## the gas-phase ion-pair formation e⁻ + OCH3 → HCHO⁺ + H⁻ + e⁻, parent molecule: methoxy radical
ωB97M-V//ωB97X-D3(BJ) results
remark: not checked against measurements
thermodynamic threshold (T = 0 K): 10.93 eV

## gas-phase dissociative ionization e⁻ + ZrEtCl3 → ZrEtCl2⁺ + Cl + 2 e⁻
PBE0-D3(BJ)//ωB97X-D3(BJ) results
remark: not checked against measurements
thermodynamic threshold (T = 0 K): 11.78 eV

## gas-phase dissociative ionization e⁻ + SiEtF → SiEt⁺ + F + 2 e⁻
CCSD(T)//ωB97X-D3(BJ) results
remark: not checked against measurements
thermodynamic threshold (T = 0 K): 13.13 eV

## gas-phase dissociative ionization e⁻ + GeMe3(vinyl) → GeMe2(vinyl) + CH3⁺ + 2 e⁻
CCSD(T)//ωB97X-D3(BJ) results
remark: not checked against measurements
thermodynamic threshold (T = 0 K): 13.23 eV

## gas-phase dissociative electron attachment e⁻ + tBuF → CH3CF(CH2)CH3⁻ (as loosely held pieces) + H, parent molecule: tert-butyl fluoride
PBE0-D3(BJ)//ωB97X-D3(BJ) results
remark: not checked against measurements
thermodynamic threshold (T = 0 K): 2.52 eV

## gas-phase dissociative ionization e⁻ + BCl2(dmae) → BCl2 + dmae⁺ (rearranged) + 2 e⁻, dmae: 2-dimethylaminoethoxo
B2GP-PLYP-D3(BJ)//ωB97X-D3(BJ) results
remark: not checked against measurements
thermodynamic threshold (T = 0 K): 11.13 eV

## Cl-loss channel forming MgF⁻ in DEA to gaseous MgFCl
PBE0-D3(BJ)//ωB97X-D3(BJ) results
remark: not checked against measurements
thermodynamic threshold (T = 0 K): 3.28 eV

## the gas-phase dissociative ionization e⁻ + SiClI → SiCl + I⁺ + 2 e⁻
ωB97M-V//ωB97X-D3(BJ) results
remark: not checked against measurements
thermodynamic threshold (T = 0 K): 13.24 eV

## Br-loss channel forming SbF⁻ in DEA to gaseous SbFBr
PBE0-D3(BJ)//ωB97X-D3(BJ) results
remark: not checked against measurements
thermodynamic threshold (T = 0 K): 1.58 eV

## gas-phase dissociative attachment (e + Co(CO)(NO)(PH3) → PH3 + Co(CO)(NO)⁻)
CCSD(T)//ωB97X-D3(BJ) results
remark: not checked against measurements; some of this molecule's thresholds have a large triples correction
thermodynamic threshold (T = 0 K): -0.14 eV

## gas-phase EI fragmentation GaO2 + e⁻ → [GaO]⁺ + O + 2e⁻
ωB97M-V//ωB97X-D3(BJ) results
remark: not checked against measurements; unsure, as CCSD(T) disagrees
thermodynamic threshold (T = 0 K): 12.74 eV

## gas-phase ion-pair formation e⁻ + HfCl(OMe)3 → HfCl(OMe)2⁺ + OCH3⁻ + e⁻
ωB97M-V//ωB97X-D3(BJ) results
remark: not checked against measurements
thermodynamic threshold (T = 0 K): 10.18 eV

## gas-phase EI fragmentation SiFBr + e⁻ → [SiF]⁺ + Br + 2e⁻
CCSD(T)//ωB97X-D3(BJ) results
remark: not checked against measurements
thermodynamic threshold (T = 0 K): 11.23 eV

## production of SH⁻ plus La(SH)2 by dissociative attachment of a free electron to vapor-phase La(SH)3
ωB97M-V//ωB97X-D3(BJ) results
remark: not checked against measurements
thermodynamic threshold (T = 0 K): 1.89 eV

## the gas-phase dissociative electron attachment e⁻ + AsH2(NEt2) → AsH(NEt2) + H⁻
PBE0-D3(BJ)//ωB97X-D3(BJ) results
remark: not checked against measurements
thermodynamic threshold (T = 0 K): 2.11 eV

## ion-pair production in the gas phase (e + YOBr → YBr⁺ + O⁻ + e)
PBE0-D3(BJ)//ωB97X-D3(BJ) results
remark: not checked against measurements
thermodynamic threshold (T = 0 K): 11.70 eV